formula  system  theory  remark  mean cation–anion bond length in cation layer 1 (numbered from the surface, average of the two faces) [angstrom]  mean cation–anion bond length in cation layer 2 (numbered from the surface, average of the two faces) [angstrom]  mean cation–anion bond length in cation layer 3 (numbered from the surface, average of the two faces) [angstrom]
free-standing (-111) slab of monoclinic (P21/c) ZrO2 with 5 cation layers  with 3 adsorbed HCl per face in a 44 Å² surface unit cell  r2SCAN+rVV10  not checked against measurements  2.183  2.140  2.142
free-standing (-111) slab of monoclinic (P21/c) HfO2 with 5 cation layers  2 O replaced by NH on each surface per 44 Å² cell  r2SCAN+rVV10  not checked against measurements  2.134  2.128  2.124
a free-standing (110) film of 6 cation layers cut from tetragonal (P42/nmc) Hf0.5Zr0.5O2  indexed on a 3.6 × 3.6 × 5.2 Å cell, Hf and Zr in alternate planes, with 1 × (O replaced by 2 Cl) on each face per 26 Å² cell  r2SCAN+rVV10  not checked against measurements; the film left that phase as it relaxed, and what it became depends on the search  2.203  2.137  2.137